{"compound": "Ga diffusion in the fcc Al matrix, away from grain boundaries", "method": "DFT-PBEsol", "remark": "the same calculation in r2SCAN missed its lab check", "energy of the substitutional Ga above the most stable state of Ga there [eV]": 0.00, "energy of the pair of substitutional Ga and a vacancy on Al sites above the most stable state of Ga there [eV]": 0.69}